Calculated properties

Task: estimate the LDA result for NbHf<sub>3</sub>N<sub>4</sub> in #221.
Answer: density of states within about 0.4 eV of the Fermi energy 0.387 states/eV per atom

Q: What does LDA give for silver gallate in #156 (remark: doubtful)?
A: The density of states within about 0.4 eV of the Fermi energy is 0.163 states/eV per atom.

Q: What does GGA-PBEsol give for Nb<sub>2</sub>CN in #25?
A: The density of states within about 0.4 eV of the Fermi energy is 0.508 states/eV per atom.

Q: What does r²SCAN give for Ga<sub>6</sub>N<sub>2</sub>As<sub>3</sub>Sb in #8?
A: The density of states within about 0.4 eV of the Fermi energy is 0.100 states/eV per atom.

Task: estimate the GGA-PBEsol result for the neutral N interstitial in WTi in #11 (simulation box of 32 atoms).
Answer: density of states within about 0.4 eV of the Fermi energy 1.085 states/eV per atom

Q: What does GGA-PBEsol give for a neutral Sb-site vacancy (next to 8 Ni and 4 Pt) in Ni<sub>3</sub>Pt<sub>3</sub>Sb<sub>2</sub> in #115 (simulation box of 32 atoms)?
A: The density of states within about 0.4 eV of the Fermi energy is 0.760 states/eV per atom.

Q: What does r²SCAN give for Tl-site Cd in InTl in #166 (doped with 25% cadmium)?
A: The density of states within about 0.4 eV of the Fermi energy is 0.433 states/eV per atom.

Task: estimate the PBE+D3(BJ) result for a neutral Ta-on-Se antisite in TaMoS2Se2 in P-6m2 (under -3% of biaxial strain in the (0001) plane (on the ordered crystal's own axes), 24-atom cell).
Answer: density of states within about 0.4 eV of the Fermi energy 0.308 states/eV per atom

Task: estimate the GGA-PBE result for C-site N (site 3 of 5) in ordered Hf<sub>0.875</sub>Zr<sub>0.125</sub>C in #12 (doped with 6.25% nitrogen).
Answer: density of states within about 0.4 eV of the Fermi energy 0.141 states/eV per atom

Task: estimate the LDA result for a phosphorus atom occupying a sulfur lattice site (P_S) (site 2 of 3) in trigonal ZrGeS3Se in No. 156 (dopant: P, 8.33%).
Answer: density of states within about 0.4 eV of the Fermi energy 0.256 states/eV per atom

Task: estimate the LDA result for Co<sub>2</sub>VTiSi<sub>2</sub> in #31.
Answer: density of states within about 0.4 eV of the Fermi energy 0.822 states/eV per atom

Q: What does rSCAN give for Se-site S (next to 1 Mo and 2 Nb) in MoNbSe<sub>4</sub> in #51 (1 out of 16) (remark: doubtful: the cells may differ in a second way, such as a distortion that only some of them made, so their differences needn't come from the stated change)?
A: The density of states within about 0.4 eV of the Fermi energy is 0.413 states/eV per atom.

Task: estimate the GGA-PBE result for a substitutional Fe dopant in molybdenum in #229 (doped with 6.25% iron).
Answer: density of states within about 0.4 eV of the Fermi energy 0.704 states/eV per atom, spin polarisation of the electronic states near the Fermi level 8.85 %, total spin magnetic moment of the cell 2.454 Bohr magnetons and maximum local spin moment 2.299 Bohr magnetons

Q: What does GGA-PBEsol give for Mo-site Sb in MoNbN<sub>2</sub> in #25 (doped with 25% antimony)?
A: The density of states within about 0.4 eV of the Fermi energy is 0.397 states/eV per atom.

Q: What does vdW-DF-cx give for NbWO4 in P-6m2 (remark: doubtful)?
A: The density of states within about 0.4 eV of the Fermi energy is 0.327 states/eV per atom.

Q: What does vdW-DF-cx give for Fe-site Sb in a sheet of iron thiogallate (1 out of 4)?
A: The density of states within about 0.4 eV of the Fermi energy is 0.382 states/eV per atom, the spin polarisation of the electronic states near the Fermi level is -68.06 %, the total spin magnetic moment of the cell is 10.99 Bohr magnetons and the maximum local spin moment is 3.099 Bohr magnetons.

Q: What does GGA-PBEsol give for a neutral Hf-site vacancy in Hf<sub>2</sub>CN in #166 (simulation box of 52 atoms)?
A: The density of states within about 0.4 eV of the Fermi energy is 0.192 states/eV per atom.

Q: What does GGA-PBEsol give for a neutral Sn self-interstitial in SnSrP in #129 (simulation box of 24 atoms)?
A: The density of states within about 0.4 eV of the Fermi energy is 0.239 states/eV per atom.

Task: estimate the LDA result for W substituting for Mo (site 2 of 3) in TaMoN2 in P-6 (1 in 9).
Answer: density of states within about 0.4 eV of the Fermi energy 0.489 states/eV per atom

Q: What does r²SCAN give for P-site Se in SnCa<sub>2</sub>PCl<sub>3</sub> in #123 (1 out of 4)?
A: The density of states within about 0.4 eV of the Fermi energy is 0.145 states/eV per atom.

Task: estimate the RPBE result for In<sub>2</sub>Fe<sub>9</sub>GeC<sub>3</sub> in #164.
Answer: density of states within about 0.4 eV of the Fermi energy 0.999 states/eV per atom, spin polarisation of the electronic states near the Fermi level -30.67 % and maximum local spin moment 1.261 Bohr magnetons

Task: estimate the GGA-PBEsol result for a neutral Zn antisite on the Pt site in L12 ZnPt<sub>3</sub> (simulation box of 32 atoms).
Answer: density of states within about 0.4 eV of the Fermi energy 0.722 states/eV per atom

Q: What does LDA give for a neutral S-site vacancy (site 3 of 3) in ordered TiS<sub>1.5</sub>Se<sub>0.5</sub> in #156 (simulation box of 24 atoms) (remark: doubtful)?
A: The density of states within about 0.4 eV of the Fermi energy is 0.463 states/eV per atom.

Q: What does LDA give for a neutral N-site vacancy (site 1 of 2) in Ti<sub>5</sub>CN<sub>4</sub> in #12 (simulation box of 30 atoms)?
A: The density of states within about 0.4 eV of the Fermi energy is 0.355 states/eV per atom.